DFT results

We ran DFT (r2SCAN) on an O atom (bonded to 2 In and 1 Ga at 1.84 to 2.10 Å) in amorphous InGaO_x (In/Ga = 2/1) (defect-free, quenched sample 4) (remark: such values missed their lab check; a learned potential made the glass) and found that its ¹⁷O quadrupole coupling C_Q (eQV_zz/h) is 6.08 MHz and its electric field gradient asymmetry parameter is 0.76.
We ran DFT (r2SCAN) on an O atom (bonded to 4 Zn; 3.35 Å from the defect) at an O vacancy holding one H (charge -1; as H on metal; the missing O was bonded to 1 In, 1 Ga and 2 Zn; nearest metals Zn at 1.5 Å, Ga at 1.7 Å, Zn at 2.0 Å, In at 2.6 Å and Ga at 3.5 Å) in amorphous In-Ga-Zn oxide (In:Ga:Zn = 1:3:6) (remark: such values missed their lab check; a learned potential made the glass; metals trap two of the electrons, and in HSE06 such forms are almost never as stable as charge +1) and found that its ¹⁷O quadrupole coupling C_Q (eQV_zz/h) is 1.55 MHz and its electric field gradient asymmetry parameter is 0.86.
We ran HSE06 on r2SCAN geometries on an O atom (bonded to 3 In and 1 Zn; 3.28 Å from the defect) at an O vacancy (charge 0; the missing O was bonded to 2 In, 1 Ga and 1 Zn; nearest metals In at 2.3 Å, In at 2.4 Å, Zn at 2.5 Å, Ga at 3.0 Å and Zn at 3.2 Å) in amorphous In-Ga-Zn oxide (In:Ga:Zn = 2:1:3) (remark: such values missed their lab check; a learned potential made the glass) and found that its ¹⁷O quadrupole coupling C_Q (eQV_zz/h) is 2.70 MHz.
When an O atom (bonded to 3 In; 3.11 Å from the defect) at an O vacancy holding two H (charge 0; as two H on metals; the missing O was bonded to 3 In and 1 Zn; nearest metals Zn at 1.9 Å, In at 2.1 Å, In at 2.2 Å, In at 2.8 Å and In at 3.0 Å) in amorphous InZnO_x (In/Zn = 1/1) is calculated with LAK on r2SCAN geometries (remark: such values missed their lab check; a learned potential made the glass), the ¹⁷O quadrupole coupling C_Q (eQV_zz/h) is 5.16 MHz.
When an O atom (bonded to 2 In and 2 Zn; 3.13 Å from the defect) (the higher in coupling of 2 such) at an O vacancy holding one H (charge +1; as H on metal; the missing O was bonded to 1 In and 3 Zn; nearest metals Zn at 1.8 Å, Zn at 2.0 Å, In at 2.4 Å, Zn at 2.5 Å and Zn at 3.0 Å) in amorphous InZnO_x (In/Zn = 1/3) is calculated with LAK on r2SCAN geometries (remark: such values missed their lab check; a learned potential made the glass), the ¹⁷O quadrupole coupling C_Q (eQV_zz/h) is 1.41 MHz.
We ran DFT (r2SCAN) on an O atom (bonded to 1 Ga and 3 Zn; 3.55 Å from the defect) at an O vacancy with one H 4.2 Å away (charge -1; as H on metal; the missing O was bonded to 2 In and 2 Ga; the metals nearest to the vacant site are In at 1.6 Å, Zn at 1.8 Å, Ga at 1.9 Å, Ga at 3.1 Å and Ga at 3.6 Å) in amorphous 2:3:1 indium-gallium-zinc oxide (remark: such values missed their lab check; a learned potential made the glass; it may ionize in a larger cell; metals trap two of the electrons, and in HSE06 such forms are almost never as stable as charge +1) and found that its ¹⁷O quadrupole coupling C_Q (eQV_zz/h) is -1.76 MHz and its electric field gradient asymmetry parameter is 0.64.
We ran HSE06 on r2SCAN geometries on an O atom (bonded to 4 Zn; 2.97 Å from the defect) at an O vacancy holding one H (charge -1; as H on metal; the missing O was bonded to 2 In and 2 Zn; nearest metals Zn at 1.9 Å, In at 2.1 Å, Zn at 2.4 Å, In at 2.5 Å and Zn at 2.9 Å) in amorphous InZnO_x (In/Zn = 1/2) (remark: such values missed their lab check; a learned potential made the glass; it may ionize in a larger cell; metals trap two of the electrons, and in HSE06 such forms are almost never as stable as charge +1; includes a lasting rearrangement of the glass) and found that its ¹⁷O quadrupole coupling C_Q (eQV_zz/h) is 2.62 MHz.
We ran HSE06 on r2SCAN geometries on an O atom (bonded to 3 In and 1 Ga; 2.69 Å from the defect) at an O vacancy holding two H (charge 0; as two H on metals; the missing O was bonded to 1 In and 2 Ga; nearest metals Ga at 2.0 Å, Ga at 2.2 Å, In at 2.3 Å, Ga at 2.8 Å and Ga at 3.5 Å) in amorphous InGaO_x (In/Ga = 1/2) (remark: such values missed their lab check; a learned potential made the glass) and found that its ¹⁷O quadrupole coupling C_Q (eQV_zz/h) is 2.28 MHz.